First-principles data

crystal & space group & system & functional & mean distance to the closest neighbouring atom [Å] & vertical distance between the film's topmost and bottommost nuclei [Å] & shortest interatomic distance [Å] \\
\hline
Na3SbS4 & I-43m & (001) surface, 14.2 Å film & r2SCAN & 2.559 & 13.55 & 2.336 \\